| Compound | Space group | Theory | ΔE$_{mix}$ vs. Cm Ta$_3$NbN$_4$O$_4$ and Cm Ta$_3$SbN$_4$O$_4$ [meV per atom] |
|---|---|---|---|
| triclinic Ta$_6$NbSbN$_8$O$_8$ | P1 | DFT (r2SCAN) | 0.938 |